Computed values

Formula, Symmetry, System, Method, Result
Ag₃In₄, "I4/mmm, tetragonal", ε_biax = +3% in the (001) plane, PET-OMat-S (machine-learned potential), "energy relative to the unstrained cell 4.299 meV/atom; mean in-plane stress, positive in tension 0.922 GPa"
Ge9Si, R3m, +2.4% biaxial strain in the (0001) plane, DFT-LDA, "energy relative to the unstrained cell 12.60 meV/atom; mean in-plane stress, positive in tension 3.703 GPa"
TiSiO4, P2, -1.2% uniaxial strain along [010], SevenNet-0 (machine-learned potential), "energy relative to the unstrained cell 0.538 meV/atom; uniaxial stress, positive in tension -0.845 GPa"
wurtzite AlN, "P6₃mc, hexagonal", uniaxially strained by +1.2% along [0001], SevenNet-0 (machine-learned potential), "energy relative to the unstrained cell 1.318 meV/atom; uniaxial stress, positive in tension 3.366 GPa"
Zn₂HfSnO₆, "R3, rhombohedral", uniaxially strained by +1% along [112̄0], SevenNet-l3i5+D3(BJ) (machine-learned potential), "energy relative to the unstrained cell 0.729 meV/atom; uniaxial stress, positive in tension 2.027 GPa"
Ge3Si5, Amm2, +4.5% biaxial strain in the (001) plane, DFT (PBEsol), "energy relative to the unstrained cell 36.36 meV/atom; mean in-plane stress, positive in tension 5.864 GPa"
HfNb₂CN₂, "P3m1, trigonal", strained +4.5% in shear between [11̄00] and [0001], MACE-MPA-0 (machine-learned potential), energy relative to the unstrained cell 12.56 meV/atom; shear stress 7.960 GPa
cubic perovskite LaAlO₃, -, uniaxially strained by +3% along [001], DFT (PBE), "energy relative to the unstrained cell 7.247 meV/atom; uniaxial stress, positive in tension 6.996 GPa"